| Crystal | Space group | System | Theory | Cl–Pb nearest-neighbour bond length for charge -1 [Å] |
|---|---|---|---|---|
| rock-salt PbSe | Fm-3m | interstitial Cl | r2SCAN+rVV10 | 2.81 |